DFT results

Ti2IrGe2 (P4/mnc); PET-OMat-S (machine-learned potential); elastic constant C44 84.49 GPa; Poisson's ratio (Hill average) 0.287; longitudinal speed of sound in a polycrystal 5.149 km/s; transverse speed of sound in a polycrystal 2.814 km/s; elastic Debye temperature 373.7 K
Co4Pt4Ni (I4/mmm); PET-OMat-S (machine-learned potential); elastic constant C44 115.5 GPa; Poisson's ratio (Hill average) 0.291; longitudinal speed of sound in a polycrystal 4.395 km/s; transverse speed of sound in a polycrystal 2.386 km/s; elastic Debye temperature 335.6 K
Y3AuAl3Ge2 (P-62m); PET-MAD-S 1.6 (machine-learned potential); elastic constant C44 61.87 GPa; Poisson's ratio (Hill average) 0.269; longitudinal speed of sound in a polycrystal 4.795 km/s; transverse speed of sound in a polycrystal 2.694 km/s; elastic Debye temperature 327.5 K
NaLiBeGeSe4 (I-4); MACE-MPA-0+D3(BJ) (machine-learned potential); elastic constant C44 24.81 GPa; highest zone-centre vibration of the computed cell 497.3 cm⁻¹; Poisson's ratio (Hill average) 0.333; longitudinal speed of sound in a polycrystal 3.807 km/s; transverse speed of sound in a polycrystal 1.905 km/s; elastic Debye temperature 226.8 K
VNi3 (P6_3/mmc); MACE-MPA-0 (machine-learned potential); elastic constant C44 86.22 GPa; Poisson's ratio (Hill average) 0.302; longitudinal speed of sound in a polycrystal 6.603 km/s; transverse speed of sound in a polycrystal 3.516 km/s; elastic Debye temperature 522.4 K
Zn5S2SeTe2 (I-4m2); Stillinger-Weber (force field); elastic constant C44 36.25 GPa; Poisson's ratio (Hill average) 0.329; longitudinal speed of sound in a polycrystal 5.093 km/s; transverse speed of sound in a polycrystal 2.570 km/s; elastic Debye temperature 297.4 K
CsInBr3 (R-3); MACE-MPA-0 (machine-learned potential); elastic constant C44 7.44 GPa; Poisson's ratio (Hill average) 0.335; longitudinal speed of sound in a polycrystal 2.249 km/s; transverse speed of sound in a polycrystal 1.120 km/s; elastic Debye temperature 109.2 K
Ga5N2P2Sb (R3m); DFT-PBEsol; elastic constant C44 26.51 GPa; Poisson's ratio (Hill average) 0.316; longitudinal speed of sound in a polycrystal 5.024 km/s; transverse speed of sound in a polycrystal 2.608 km/s; elastic Debye temperature 332.4 K
LuTeH (P-6m2); PET-OMAD-S (machine-learned potential); elastic constant C44 60.46 GPa; Poisson's ratio (Hill average) 0.240; longitudinal speed of sound in a polycrystal 3.643 km/s; transverse speed of sound in a polycrystal 2.130 km/s; elastic Debye temperature 269.0 K
VNi8 (I4/mmm); MACE-MPA-0 (machine-learned potential); elastic constant C44 131.2 GPa; Poisson's ratio (Hill average) 0.307; longitudinal speed of sound in a polycrystal 6.237 km/s; transverse speed of sound in a polycrystal 3.292 km/s; elastic Debye temperature 491.8 K
BaSr2Au6 (P6/mmm); PET-OMat-S (machine-learned potential); elastic constant C44 16.84 GPa; Poisson's ratio (Hill average) 0.354; longitudinal speed of sound in a polycrystal 2.548 km/s; transverse speed of sound in a polycrystal 1.210 km/s; elastic Debye temperature 134.3 K
CoPd8 (I4/mmm); PET-OMat-S (machine-learned potential); elastic constant C44 78.02 GPa; highest zone-centre vibration of the computed cell 200.9 cm⁻¹; Poisson's ratio (Hill average) 0.354; longitudinal speed of sound in a polycrystal 4.476 km/s; transverse speed of sound in a polycrystal 2.128 km/s; elastic Debye temperature 289.6 K